Calculated properties

## cubic BaSi2
evGW0@r2SCAN results
remark: doubtful
calculated electronic band gap: 0.32 eV
observed: BaSi2 (phase not stated): band gap 1.3 eV (indirect, approximate)

## BaCuSi (No. 187)
HSE12 results
calculated electronic band gap: 0.00 eV

## Al2B4N5As (No. 146)
PBEsol+D3(BJ) results
calculated electronic band gap: 3.21 eV

## Sc2SnO2 (No. 139)
optB86b-vdW results
calculated electronic band gap: 0.00 eV

## CsScGeBr6 (No. 149), at 1 GPa
AM05 results
calculated electronic band gap: 2.65 eV

## KNaLiVS4 (No. 82), using the KNaLiVSe4 cell parameters
HSEsol results
calculated electronic band gap: 2.34 eV

## La3CuSnSe7 (P63), -1.5% uniaxial strain along [11-20]
RS-DDH results
calculated electronic band gap: 2.13 eV

## Mo2RhCo (No. 47)
DFT (PBEsol) results
calculated electronic band gap: 0.00 eV